DFT results

Q: What does HSE06 give for an ordinary bond between two Si atoms near the boundary between SiO2 and Si0.5Ge0.5(001) epitaxially strained to Si (1.6 Å into the Si0.5Ge0.5 from interface 1, total charge 0, reaction: Si-Si + HF → Si-F + H-Si) (remark: one path at one site in one model; the products have a lower arrangement; not checked against measurements)?
A: The energy of the final state relative to the neutral site alone and HF in the gas is 0.18 eV.

Q: What does r2SCAN give for regular Ga-O bonding site near the all-amorphous interface of Al2O3 on In3GaZn2O8 (0.4 Å into the amorphous Al2O3 from interface 1, total charge 0, reaction: Ga-O + HF → Ga-F + H-O) (remark: one path at one site in one model; the end is hardly a minimum; not checked against measurements)?
A: The energy of the final state relative to the neutral site alone and HF in the gas is 0.18 eV.